Calculated properties

With r2SCAN+rVV10, we obtain for KCaRhCl6 [P-31c] a magnitude of C_Q(Ca) of 1.55 MHz, a highest pure quadrupole resonance frequency of calcium of 0.333 MHz, an EFG V_zz (Rh) of 0.32 ×10²¹ V/m², a Rh-site field-gradient asymmetry parameter of 0.00, an EFG V_zz (Cl) of 18.2 ×10²¹ V/m² and a Cl-site field-gradient asymmetry parameter of 0.28. With r2SCAN+rVV10 shifted to the HSE06 gap, we obtain for Tl2OsI2Br4 [C2/m] a long-wavelength limit of the optical refractive index n_∞ of 2.58, a high-frequency dielectric constant of 6.68, a real part of the complex refractive index at 589 nm of 2.92, a long-wavelength refractive-index anisotropy of 0.052, a birefringence at 589 nm of 0.353 and a direct absorption onset at α = 1 μm⁻¹ of 1.24 eV. With r²SCAN, we obtain for Rh9Ir2Pd [P4/mmm] a number of 4d electrons per rhodium atom in filled states of 8.1, a band center ε_4d − E_F of occupied Rh states of -3.15 eV, a number of 5d electrons per iridium atom in filled states of 7.8, a band center ε_5d − E_F of occupied Ir states of -3.71 eV, a number of 4d electrons per palladium atom in filled states of 9.1 and a band center ε_4d − E_F of occupied Pd states of -3.50 eV. Calculations on Y2NiPdC [P4/mmm] with r²SCAN yield a width of the photon-energy range with hyperbolic dispersion of 0.00 eV and a ⟨ε_2^inter⟩ (800–2500 nm) of 20. Calculations on Ca2Pd6Sn [P-3m1] with HSE06 yield a theoretical band-gap energy of 0.00 eV. Calculations on BaMgZnBi2 [P3m1] with r2SCAN+rVV10 yield an atomic volume of 32.1 Å^3/atom. Calculations on V5O9 [P1] with r2SCAN+U yield a shear modulus of elasticity of 98.0 GPa, a modulus of elasticity of 253 GPa, a Poisson's ratio of 0.29, a crystallographic density D_x of 4.66 g/cc, an inverse volume compressibility of 201 GPa and a universal anisotropic index of 0.30. With r²SCAN, we obtain for Li7AmO6 [R3] an average Li Bader charge of 0.88 e, an average Am Bader charge of 2.35 e and an average O Bader charge of -1.42 e. With r²SCAN, we obtain for MgZn7 [Fm-3m] a Zn 3d contribution to N(E_F) in states per eV per Zn atom of 0.008. Calculations on LaSnBi [Cmcm] with r2SCAN+rVV10 (remark: metallic, and in good metals electrons carry most of the heat) yield a B/G of 1.62, a longitudinal wave velocity of 3.54 km s⁻¹, a sound velocity v_T (shear mode) of 2.06 km s⁻¹, an average speed of sound of 2.28 km s⁻¹, a θ_Debye of 216 K and a minimal lattice thermal conductivity (k_min) of 0.43 W m⁻¹ K⁻¹. Calculations on CaAg2CrF8 [P2/m] with r2SCAN+U yield a formation enthalpy of -2.58 eV atom⁻¹. Calculations on Nb2Pd8Pt [C2/m] with r²SCAN yield a ⟨ε_2^inter⟩ (800–2500 nm) of 49. With r²SCAN, we obtain for AuAs4 [P21/c] a DOS(E_F) of 0.27 per eV per atom. With r2SCAN+rVV10, we obtain for BaAcInS4 [P21/m] an EFG V_zz (Ba) of -5.82 ×10²¹ V/m², a Ba-site field-gradient asymmetry parameter of 0.33, a magnitude of C_Q(Ba) of 33.2 MHz, a highest pure quadrupole resonance frequency of barium of 16.9 MHz, an EFG V_zz (In) of -4.67 ×10²¹ V/m² and an In-site field-gradient asymmetry parameter of 0.33. Calculations on Ca2CdBiP [Cmc21] with r2SCAN+rVV10 yield a formation enthalpy of -0.94 eV atom⁻¹. Calculations on Mn4In4Se5S5 [Cm] with r2SCAN+rVV10 yield a hydrostatic pressure coefficient of the energy gap of 23.1 meV/GPa, a theoretical volume deformation potential of the band gap a_V of -0.89 eV, a theoretical rate of change of the minimum vertical gap with the natural logarithm of volume of -0.90 eV, a volume scaling exponent of the magnetic moment of 0.08 and an inverse volume compressibility of 38.4 GPa.